Calculated properties

rhombohedral BiAlO3, germanium-for-aluminum substitution (Ge_{Al}), 1 in 8 by r2SCAN+D3(BJ)-ATM+SOC -> theoretical widest gap near the Fermi level 2.808 eV, theoretical gap between filled and empty levels 0.000 eV